## Bi4Ge3O12 (I-43d), Cr substituting for Bi, 1 in 8
PBEsol results
total spin moment per cell: 3 Bohr magnetons
largest local spin magnetic moment μ_spin: 2.432 Bohr magnetons

## calcium manganese iodide (CaMn2I6) (P-31m, trigonal), Se_I, substituted fraction x = 1/18
r²SCAN results
total spin moment per cell: 29 Bohr magnetons
largest local spin magnetic moment μ_spin: 4.638 Bohr magnetons

## Co2NiAg intermetallic (I4/mmm, tetragonal), Pb_Ag, substituted fraction x = 1/9
r2SCAN-L results
remark: doubtful
total spin moment per cell: 35.83 Bohr magnetons

## strontium rhodium fluoride (SrRhF6) (R-3m, rhombohedral), H_i^{0}, 24-atom supercell
r²SCAN results
total spin moment per cell: 2 Bohr magnetons
largest local spin magnetic moment μ_spin: 0.601 Bohr magnetons

## Cs3SO4F (P-43m, cubic), O_i^{0}, 36-atom supercell
r2SCAN+rVV10 results
total spin moment per cell: 2 Bohr magnetons

## geikielite (magnesium titanate) (R-3, rhombohedral), Zn_Ti, substituted fraction x = 1/8
LDA+U results
total spin moment per cell: 2 Bohr magnetons
largest local spin magnetic moment μ_spin: 0.316 Bohr magnetons

## barium nickel oxide (Ba3NiO4) (R-3c, rhombohedral), Cs_Ba, substituted fraction x = 1/12
r2SCAN+rVV10 results
total spin moment per cell: 9 Bohr magnetons
largest local spin magnetic moment μ_spin: 1.518 Bohr magnetons

## cotunnite HfO2 (Pnma), Mn substituting for Hf, 1 in 8
r2SCAN+rVV10 results
total spin moment per cell: 3 Bohr magnetons

## copper manganese indium selenide (CuMn2InSe4) (I-42m, tetragonal), Cu_Se^{0}, 32-atom supercell
r²SCAN results
remark: doubtful
total spin moment per cell: 0.333 Bohr magnetons
largest local spin magnetic moment μ_spin: 4.290 Bohr magnetons

## Ga2Mg3Si3N8 (P-4, tetragonal), Mg_Ga^{0} (site 2 of 2), 32-atom supercell
r2SCAN+D3(BJ)-ATM results
total spin moment per cell: 1 Bohr magnetons
largest local spin magnetic moment μ_spin: 0.107 Bohr magnetons

## cesium manganese oxide (Cs3MnO3) (P1, triclinic), Rb_Cs (5-fold site), substituted fraction x = 1/12
PBEsol results
total spin moment per cell: 0.000 Bohr magnetons
largest local spin magnetic moment μ_spin: 2.908 Bohr magnetons

## sapphire (alumina), Au_Al, substituted fraction x = 1/16
TASK results
total spin moment per cell: 2 Bohr magnetons
largest local spin magnetic moment μ_spin: 0.917 Bohr magnetons